Computed values

According to rev-vdW-DF2, a Nb-for-W substitution (NbW) in WTaTe₄ [P6̄m2, #187] (substituted fraction x = 1/4) (remark: doubtful) has a D(E) averaged from about 0.4 eV below to about 0.4 eV above EF of 0.562 states/eV per atom.